{"formula": "reaction CH3C(O)CHCHCHC* + O* → CH3C(O)CHCCHC* + OH* on the Ru(0001) surface", "xc": "RPBE//rev-vdW-DF2", "energy barrier measured from the isolated adsorbed reactants [eV]": 1.62}
{"formula": "reaction MoO(acac)2(OH)* + H* → MoO(acac)2* + H2O* on Mo(110)", "case": "acac: acetylacetonate", "xc": "optB88-vdW//rev-vdW-DF2", "remark": "the same calculation in rev-vdW-DF2 missed its lab check; only an estimate, as no saddle converged", "energy barrier measured from the isolated adsorbed reactants [eV]": 1.32}
{"formula": "the reaction Rh(C2H4)2(Cp)* + O* → Rh(cyclo[CCHCHCHCH])(C2H4)2* + OH* on Rh(111) precovered with 10.2 O per nm²", "case": "1.57 nm² cell", "xc": "optB88-vdW//rev-vdW-DF2", "remark": "the same calculation in rev-vdW-DF2 missed its lab check on clean surfaces' barriers; includes a transfer of charge that depends on the cell, and is probably overstated", "energy barrier measured from the isolated adsorbed reactants [eV]": 1.26}